Calculated properties

formula  case  functional  remark  net Mo growth per cycle at 100 °C [atoms/nm²]
two-step (AB) thermal ALD of Mo on single-crystal Mo(321), A = MoOCl4, B = N2H4  doses: 10 Pa for 2 s then 100 Pa for 10 s, with 5 s purges  a mean-field microkinetic model on RPBE//rev-vdW-DF2 (worse than guessing on published processes)  this model missed its lab check; every site acts as a step edge in the model; saturation is unsure, as dense layers rebuild the surface; no growth of Mo, with solid MoCl2 favoured; that may be false, as this functional puts deposition too far uphill; not yet steady  0.00